Ir₂NaB₂ (001) surface [I4/mmm, tetragonal]
functional: r²SCAN
γ_surf: 0.51 J/m2